The Ag-S pair (Ag on Cu's site and S on Cu's site) in Cu (space group Fm-3m) (108-site supercell, 4.38 Å apart, on lattice sites 4.37 Å apart, sharing 2 host neighbours) was studied in r2SCAN, where its minimum S-Cu distance equals 2.53 Å and its offset Δr(S) from the lattice site equals 0.01 Å.